DFT results

Cs₃GdF₆ (space group I4/m) by r2SCAN shifted to the HSE06 gap -> zero-frequency electronic refractive index 1.47, high-frequency dielectric constant 2.17, refractive index n (λ = 589 nm) 1.48, Δn(λ → ∞) 0.004, birefringence at 589 nm 0.004, Abbe number V_d 87
PtS₂Cl₆ (space group P1̄) by r2SCAN+rVV10 shifted to the HSE06 gap -> zero-frequency electronic refractive index 2.13, high-frequency dielectric constant 4.54, refractive index n (λ = 589 nm) 2.24, Δn(λ → ∞) 0.274, birefringence at 589 nm 0.313, Abbe number V_d 12
RbGeSbBr6 (space group P312) by r2SCAN+rVV10 shifted to the HSE06 gap -> zero-frequency electronic refractive index 2.12, high-frequency dielectric constant 4.50, refractive index n (λ = 589 nm) 2.25, Δn(λ → ∞) 0.028, birefringence at 589 nm 0.043, Abbe number V_d 11
NaTlOsF₆ (space group P312) by r2SCAN shifted to the HSE06 gap -> zero-frequency electronic refractive index 1.57, high-frequency dielectric constant 2.47, refractive index n (λ = 589 nm) 1.62, Δn(λ → ∞) 0.005, birefringence at 589 nm 0.021, direct optical absorption onset E_onset at 1 μm⁻¹ 2.29 eV